1. bare Si0.5Ge0.5(100), with buckled dimers (p(2×2)) versus amorphous SiO2 with 4.1 OH per nm², initial uptake of PH3 with no inhibitor, precursor at 10 Pa: transition-state theory on rev-vdW-DF2//r2SCAN+rVV10 (no better than guessing on published processes) (remark: this method missed its lab check on sticking probabilities; first steps on ideal surfaces, not a film's selectivity; one patch of a glass that a learned potential made; the limits are for a further step that takes 1 s or no time; the slab has a lower form; this approach missed its lab check on selectivity; uptake on bare SiGe may be too low) lower limit of log10 of the uptake rate on bare SiGe over that on SiO2 (400 °C) 11.0, lower limit of log10 of the uptake rate on bare SiGe over that on SiO2 (500 °C) 7.9, lower limit of log10 of the uptake rate on bare SiGe over that on SiO2 (600 °C) 5.5, upper limit of log10 of the uptake rate on bare SiGe over that on SiO2 (400 °C) 21.2, upper limit of log10 of the uptake rate on bare SiGe over that on SiO2 (500 °C) 18.8, upper limit of log10 of the uptake rate on bare SiGe over that on SiO2 (600 °C) 16.8